LDA predicts that Sb replacing Te (Sb_Te) (site 2 of 3) in ZnCd2Mg3Te6 (space group P-4m2, no. 115) (substitution level 1/24) (remark: doubtful: it includes the strain energy of another functional's geometry) has a substitution energy of 1.91 eV.

PBEsol gives Ni substituting for Rh (13-fold site) in MoRh3Al2 (space group P4/mmm) (1 in 12) a substitution energy of 0.76 eV.

r²SCAN+rVV10 predicts that Mg replacing Li (Mg_Li) in HgLiCsSe2 (space group I-4m2, no. 119) (substitution level 1/5) has a substitution energy of 0.78 eV.

r²SCAN gives V substituting for Sc (next to 2 C and 1 N) in Sc4CNSe2 (space group P2/m) (1 in 16) a substitution energy of 1.84 eV.

r²SCAN gives Ni replacing Pd (Ni_Pd) in AgPdCa4 (space group P4/mcc, no. 124) (substitution level 1/4) a substitution energy of 1.63 eV.

optB88-vdW predicts that Mo replacing Nb (Mo_Nb) in PdFe2Nb8Sb4 (space group C2, no. 5) (substitution level 1/16) (remark: doubtful: it includes the strain energy of another functional's geometry) has a substitution energy of 0.61 eV.

OFR2 gives Cd replacing Al (Cd_Al) (next to 6 Al and 8 Ru) in Al4PtRu3 (space group Pmmm, no. 47) (substitution level 1/16) (remark: doubtful: it includes the strain energy of another functional's geometry) a substitution energy of 2.86 eV.

WC gives As substituting for Te (6-fold site) in BaYCuTe3 (space group Cmcm) (1 in 18) (remark: doubtful: it includes the strain energy of another functional's geometry) a substitution energy of 1.20 eV.